{"formula": "La2Cu2Al3Ga3", "sg": "C2, No. 5", "xc": "HSE06", "E_f [eV/atom]": -0.61}